First-principles data

compound & symmetry & system & theory & remark & result \\
\hline
Zr3Te2S2Se2 & Cm, No. 8 & - & rVV10 & - & cell volume per atom 27 A^3/atom \\
Zn3Mg3S2Se4 & Cm, No. 8 & under uniaxial strain of +2% in the [010] direction, other dimensions fixed & DFT-r2SCAN & - & elastic strain energy 2.680 meV per atom; uniaxial stress σ (positive in tension) 1.810 GPa \\
monoclinic WO3 & P2_1/c, No. 14 & -1% axial strain in the [100] direction & r2SCAN+rVV10 & - & elastic strain energy -2.340 meV per atom; uniaxial stress σ (positive in tension) -0.405 GPa \\
Ta5Mo3 & Im-3m & - & MACE-MPA-0 (machine-learned potential) & without LO-TO splitting & top zone-centre optical mode 197 cm⁻¹ \\
LuFrO2 & P6_3/mmc, No. 194 & - & DFT-PBEsol & - & elastic modulus C13 35.37 GPa; elastic modulus C33 165.6 GPa; elastic modulus C44 23.39 GPa; ν_H 0.283; polycrystalline longitudinal sound velocity 3.929 km s⁻¹; transverse elastic wave velocity in the polycrystal 2.161 km s⁻¹ \\
MgCaZn3O5 & Imm2 & - & SG4 & - & ε_∞ (isotropic average) 4.207; zero-frequency electronic refractive index (directional average) 2.051 \\
Ga2InNi3Fe3Nb3 & Imm2, No. 44 & - & DFT-r2SCAN & - & calculated density 8.846 g/cm³; average nearest-neighbor distance 2.557 Å; lattice parameter along the a axis 4.259 Å; b-axis length 12.78 Å; lattice parameter c 6.046 Å; average distance d_avg from Ga to the 8 nearest atoms 2.583 Å \\
Al3AsSb2 & P3m1, No. 156 & - & DFT-r2SCAN & - & cell volume per atom 27 A^3/atom \\